First-principles data

When an α-In2Se3-type monolayer of Ga2SeTe2 (Te-Ga-Se-Ga-Te from the bottom) (in a form with sixfold metals and the middle anion centred (AbCaB), on its own relaxed lattice) is calculated with DFT (LDA) (remark: not checked against measurements; the gap closes away from the polar form, so it's sensitive to the k-mesh), the relative energy with respect to the polar structure is 295.18 meV per 5-atom cell.